Calculated properties

Task: estimate the DFT-HSE06 result for the (Ga_Al–Zn_Al) defect complex in sapphire (Al₂O₃) (charge 0, spin 1/2, about C1 symmetry, nucleus: Al with 6 O at 1.83 to 1.98 Å, 1.88 Å from the atom with the most spin) (remark: HSE06, which gave the structure, may spread the hole too far; the isotropic part lacks core polarization).
Answer: isotropic hyperfine parameter a for ²⁷Al -21.9 MHz and axial part b of the aluminum-27 hyperfine interaction (A∥ = A_iso + 2b) 1.17 MHz

Task: estimate the DFT-r2SCAN result for a Pd_Mg center in ordered Mg₀.₅Zn₀.₅O (space group Pmc2₁) (an ordered alloy).
Answer: dNN(Pd–O) at q = -1 2.08 Å and magnitude of the Pd displacement from its lattice site for defect charge -1 0.63 Å

Task: estimate the DFT-HSE06 result for the (Ti_Al–Y_Al) defect complex in wurtzite AlN (space group P6₃mc) (charge 0, spin 1/2, about Cs symmetry, nucleus: Al with 4 N at 1.88 to 1.92 Å, 2.99 Å from the atom with the most spin) (remark: the isotropic part lacks core polarization).
Answer: smallest-magnitude principal value of the ²⁷Al hyperfine tensor 19.6 MHz, principal ²⁷Al hyperfine coupling of second-largest magnitude 20.6 MHz and largest-magnitude principal value of the ²⁷Al hyperfine tensor 22.6 MHz

Q: What does CCSD(T) with measured sublimation enthalpies and rev-vdW-DF2's formation energy of the solid give for the reaction 2 MoOCl4(g) + 4 SiH3Cl(g) → MoSi2(s) + MoO2Cl2(g) + 2 SiCl2(g) + 3 Cl2(g) + 6 H2(g)?
A: The heat of reaction at 298 K (ΔH) is 5.76 eV.

Task: estimate the r2SCAN with HSE06 band edges result for a Hf_Al center in luzonite Ga₀.₇₅Al₀.₂₅As (an ordered alloy) (remark: spin-orbit coupling matters here, and is left out; less sure for a partly filled d or f shell; this method missed its lab check).
Answer: trap level Et − Ev (0/+1) 1.39 eV and trap depth Ec − Et (0/+1) 0.28 eV

Task: estimate the DFT-PBEsol result for atomic site-swapping disorder in Al₃Ti (space group I4/mmm) (D022 structure, long-range order parameter 0.00, where 1 is ordered and 0 random, begun with parallel moments) (remark: a cell changed shape, which a film might not allow; relaxed without spin).
Answer: approximate relative contribution of titanium to the PDOS at EF 83 % and approximate relative contribution of aluminum to the PDOS at EF 17 %

Q: What does DFT-r2SCAN give for N on P's site next to interstitial H in zinc-blende GaP (space group F-43m) (charge +1, C3v symmetry, local vibrational mode: the highest of 4, mainly a stretch of N-H)?
A: The ω_harm is 3327 cm⁻¹, the harmonic frequency calculated in the 64-atom host supercell with one k-point is 3350 cm⁻¹, the wavenumber ν̃ in the harmonic approximation for ²H on the defect's H site is 2429 cm⁻¹ and the harmonic vibrational frequency with the defect's ¹⁴N replaced by ¹⁵N is 3320 cm⁻¹.

Task: estimate the optB88-vdW//rev-vdW-DF2 result for H₂* → 2 H* on Si-terminated TaSi₂(101̄2) at 5.2 Cl nm⁻² precoverage (1.53 nm² cell) (remark: the same calculation in rev-vdW-DF2 missed its lab check on clean surfaces' barriers).
Answer: intrinsic activation energy of the surface step, from the adsorbed reactant 0.33 eV, reverse activation energy relative to the separately adsorbed products 0.78 eV and ETS − E(gas-phase reactant) 0.24 eV

Q: What does PBEsol on rescaled r2SCAN geometries give for C bound to the Al vacancy in Mo₃Al (space group Pm3̄n) (C next to 6 Mo, including the vacancy's formation, C taken from diamond, removed Al referred to the pure element) (remark: not checked against measurements)?
A: The E_sol (no ZPE) is 4.25 eV.

Task: estimate the TASK result for H interstitial near the Al₂O₃–Si(001) interface (6.3 Å into the amorphous Al2O3 from interface 1, the upper (001) face of Si against Al2O3, bonded to 1 O at charge +1, bonded to 2 Al at charge -1) (remark: one site in one model; shallow levels aren't counted; includes a wider rearrangement of the stack; its depth differs with its charge).
Answer: preferred charge state for a Fermi level at the Si valence-band edge 1 e and stable charge state at the Si CBM -1 e

Task: estimate the harmonic transition-state theory on RPBE//rev-vdW-DF2 result for CH₃C(CH₃)N(ads) → CH₃C(CH₂)N(ads) + H(ads) on Al-terminated NiAl(100).
Answer: lg(k_fwd/s⁻¹) at 200 °C 1.5, lg(k_fwd/s⁻¹) at 300 °C 3.2, lg(k_fwd/s⁻¹) at 400 °C 4.5 and common logarithm of the rate constant of the back reaction in s⁻¹ per site, at 300 °C and unit coverages 2.4

Q: What does rev-vdW-DF2 give for I-precovered Mo(110) (5.3 I per nm²) with adsorbed NH₂NH (1.12 nm² cell)?
A: The Bader charge on the adsorbate (net) is -0.48 e, the ΔWF on adsorption is -0.16 eV and the highest harmonic vibrational frequency of the adsorbate is 3284 cm⁻¹.